Calculated properties

Q: What does HSE give for anatase TiO2 [I41/amd] (-1.5% uniaxial strain along [100], other dimensions held)?
A: The nearest-neighbor distance averaged over all atoms is 1.911 Å, the shortest O–neighbor distance in the first coordination shell is 1.903 Å and the longest O–neighbour distance in the first coordination sphere is 1.994 Å.

Q: What does r2SCAN0 give for Mg₂In₃GaO₈ [R3̄m]?
A: The average volume per atom is 12.0 Å³/atom.